Calculated properties

Calculations on tetragonal Zn5Al4 (I4/mmm) with r2SCAN yield an imaginary dielectric function ε2 (interband only) at 3 eV of 9.9 and an imaginary dielectric function ε2 (interband only) at 5 eV of 1.5.
Calculations on orthorhombic La7Ru2Ag2 (Cmmm) with r2SCAN yield an imaginary dielectric function ε2 (interband only) at 3 eV of 14 and an imaginary dielectric function ε2 (interband only) at 5 eV of 6.4.
With r2SCAN, we obtain for tetragonal Zr2Ni2In (P4_2/mnm) an imaginary dielectric function ε2 (interband only) at 0.5 eV of 46, an imaginary dielectric function ε2 (interband only) at 0.75 eV of 39, an imaginary dielectric function ε2 (interband only) at 1 eV of 32, an imaginary dielectric function ε2 (interband only) at 1.25 eV of 38, an imaginary dielectric function ε2 (interband only) at 1.5 eV of 24 and an imaginary dielectric function ε2 (interband only) at 2 eV of 25.
With r2SCAN, we obtain for orthorhombic CaPt5Si2 (Immm) an imaginary dielectric function ε2 (interband only) at 0.5 eV of 30, an imaginary dielectric function ε2 (interband only) at 0.75 eV of 41, an imaginary dielectric function ε2 (interband only) at 1 eV of 36, an imaginary dielectric function ε2 (interband only) at 1.25 eV of 31, an imaginary dielectric function ε2 (interband only) at 1.5 eV of 26 and an imaginary dielectric function ε2 (interband only) at 2 eV of 19.
Calculations on orthorhombic Pt2ZrIn (Pmmn) with r2SCAN yield an imaginary dielectric function ε2 (interband only) at 3 eV of 14 and an imaginary dielectric function ε2 (interband only) at 5 eV of 12.
Calculations on tetragonal TaRu2Rh (P4/mmm) with r2SCAN yield an imaginary dielectric function ε2 (interband only) at 3 eV of 32 and an imaginary dielectric function ε2 (interband only) at 5 eV of 13.
With r2SCAN, we obtain for orthorhombic Ca5MgAu6 (Immm) an imaginary dielectric function ε2 (interband only) at 0.5 eV of 75, an imaginary dielectric function ε2 (interband only) at 0.75 eV of 36, an imaginary dielectric function ε2 (interband only) at 1 eV of 17, an imaginary dielectric function ε2 (interband only) at 1.25 eV of 9.7, an imaginary dielectric function ε2 (interband only) at 1.5 eV of 7.2 and an imaginary dielectric function ε2 (interband only) at 2 eV of 6.4.
Calculations on monoclinic YMoB3 (P2_1/m) with r2SCAN yield an imaginary dielectric function ε2 (interband only) at 3 eV of 12 and an imaginary dielectric function ε2 (interband only) at 5 eV of 9.3.
Calculations on Ru6ZnSi5 (Immm) with r2SCAN yield an imaginary dielectric function ε2 (interband only) at 3 eV of 16 and an imaginary dielectric function ε2 (interband only) at 5 eV of 8.2.
Calculations on orthorhombic NdGa (Cmcm) with r2SCAN yield an imaginary dielectric function ε2 (interband only) at 3 eV of 11 and an imaginary dielectric function ε2 (interband only) at 5 eV of 12.
With r2SCAN, we obtain for tetragonal Ni9CuGe2 (P4/mmm) an imaginary dielectric function ε2 (interband only) at 0.5 eV of 69, an imaginary dielectric function ε2 (interband only) at 0.75 eV of 87, an imaginary dielectric function ε2 (interband only) at 1 eV of 74, an imaginary dielectric function ε2 (interband only) at 1.25 eV of 52, an imaginary dielectric function ε2 (interband only) at 1.5 eV of 33 and an imaginary dielectric function ε2 (interband only) at 2 eV of 23.
Calculations on tetragonal CaCrC (P4/nmm) with r2SCAN+rVV10 yield an imaginary dielectric function ε2 (interband only) at 0.5 eV of 51, an imaginary dielectric function ε2 (interband only) at 0.75 eV of 36, an imaginary dielectric function ε2 (interband only) at 1 eV of 20, an imaginary dielectric function ε2 (interband only) at 1.25 eV of 16, an imaginary dielectric function ε2 (interband only) at 1.5 eV of 13 and an imaginary dielectric function ε2 (interband only) at 2 eV of 12.
With r2SCAN, we obtain for tetragonal CoNiRhPt (I-4m2) an imaginary dielectric function ε2 (interband only) at 3 eV of 15 and an imaginary dielectric function ε2 (interband only) at 5 eV of 5.6.
Calculations on cubic Ca2ZnAl (Fm-3m) with r2SCAN yield an imaginary dielectric function ε2 (interband only) at 3 eV of 6.6 and an imaginary dielectric function ε2 (interband only) at 5 eV of 4.0.
Calculations on orthorhombic Zr2Ni5Ir (Pbam) with r2SCAN yield an imaginary dielectric function ε2 (interband only) at 0.5 eV of 16, an imaginary dielectric function ε2 (interband only) at 0.75 eV of 11, an imaginary dielectric function ε2 (interband only) at 1 eV of 15, an imaginary dielectric function ε2 (interband only) at 1.25 eV of 28, an imaginary dielectric function ε2 (interband only) at 1.5 eV of 40 and an imaginary dielectric function ε2 (interband only) at 2 eV of 43.
Calculations on orthorhombic Y2AgGe (Amm2) with r2SCAN yield an imaginary dielectric function ε2 (interband only) at 0.5 eV of 39, an imaginary dielectric function ε2 (interband only) at 0.75 eV of 19, an imaginary dielectric function ε2 (interband only) at 1 eV of 22, an imaginary dielectric function ε2 (interband only) at 1.25 eV of 26, an imaginary dielectric function ε2 (interband only) at 1.5 eV of 17 and an imaginary dielectric function ε2 (interband only) at 2 eV of 16.